DFT results

[HSE03] intermetallic TiRh3 in #221, [110]–[001] shear strain: +5.4%: calculated bandgap energy = 0.00 eV; vs lab value: unstrained TiRh3 (Pm-3m): band gap 0 eV (a metal, no gap)
[optPBE-vdW] intermetallic Nb4W2CoNi in #166, +2% (0001) biaxial strain: calculated bandgap energy = 0.00 eV
[r2SCAN+rVV10] CrBi3Se6S2 in C2/m: calculated bandgap energy = 0.00 eV
[DFT (PBEsol)] intermetallic NdYIn2Al4 in #123: calculated bandgap energy = 0.00 eV
[HSE06 hybrid DFT] WRu4NiAl2 in R-3m, -2.4% biaxial strain in the (10-10) plane: calculated bandgap energy = 0.00 eV
[sX-LDA] Rb2LaBiS4 in P2/m, at 1 GPa: calculated bandgap energy = 2.32 eV
[M05-2X] Pb4Cs4I3Cl9 in #6, +1% (100) biaxial strain: calculated bandgap energy = 5.90 eV
[mBJ] PbMg2O3 in Immm: calculated bandgap energy = 2.72 eV
[sX-LDA] yttrium palladium antimonide (YPd2Sb) in #225: calculated bandgap energy = 0.00 eV
[r2SCAN+rVV10] Bi2Sb2Se3Te3 in R3m: calculated bandgap energy = 0.33 eV
[HSE06 hybrid DFT] Ca3Sc3Ge2TaO14 in #150: calculated bandgap energy = 5.97 eV
[HSE06 hybrid DFT] MgHg3Se3Te in Amm2: calculated bandgap energy = 0.43 eV
[v2-sregTM] intermetallic Ca8Ni3Pt in #6, -0.8% [001] uniaxial strain: calculated bandgap energy = 0.00 eV
[r2SCAN meta-GGA] strontium copper zinc arsenide (Sr3Cu2Zn2As4) in #164 (remark: doubtful: the gap is so narrow that the bands may be crossed or inverted): calculated bandgap energy = 0.04 eV
[mBEEF] Ta2Hf5 in C2/m: calculated bandgap energy = 0.00 eV
[HSE06 hybrid DFT] potassium sodium lanthanum fluoride (K2NaLaF6) in #87, +0.75% (001) biaxial strain: calculated bandgap energy = 8.16 eV
[LDA (VWN)] 1T-HfTe2 in P-3m1, +2.25% shear strain between [1-100] and [11-20]: calculated bandgap energy = 0.00 eV
[HSE06 hybrid DFT] Ba4Bi2S in I4/mmm: calculated bandgap energy = 0.97 eV
[DD-r2SCANH] Mg2BaSi2O7 in #15: calculated bandgap energy = 8.61 eV
[r2SCAN meta-GGA] magnesium tungsten selenide (MgW5Se8) in #216: calculated bandgap energy = 0.21 eV
[DFT (PBEsol)] intermetallic Mn3Co2Ni7 in #47, P = 12 GPa: calculated bandgap energy = 0.00 eV
[r2SCAN meta-GGA] intermetallic Ru3Ni in #25: calculated bandgap energy = 0.00 eV
[HSE06 hybrid DFT] Hg2Mg3STe4 in #160: calculated bandgap energy = 1.15 eV
[HSE06 hybrid DFT] Ti4IrRh3As4 in P-43m: calculated bandgap energy = 1.71 eV
[DD-RSH-CAM+SOC] C14H10Al2Cl4O4 in P-1: calculated bandgap energy = 5.95 eV
[HSE06 hybrid DFT] intermetallic RhAlCu2 in #25, -2% (001) biaxial strain: calculated bandgap energy = 0.00 eV
[HSE06 hybrid DFT] SbBi3 in #229: calculated bandgap energy = 0.00 eV
[DFT (PBEsol)] PAuF6 in #225: calculated bandgap energy = 1.26 eV
[HSE06 hybrid DFT] GaAlNa2SSe3 in #1, cell parameters taken from Cu2AlGaSSe3: calculated bandgap energy = 3.51 eV
[LC-ωPBE] Ta2LuLaN4O2 in #42: calculated bandgap energy = 6.77 eV
[HSE06 hybrid DFT] Na3TeF in #221, +0.5% (001) biaxial strain: calculated bandgap energy = 3.05 eV
[HSEsol] GeSb4S7 in P-3m1: calculated bandgap energy = 0.72 eV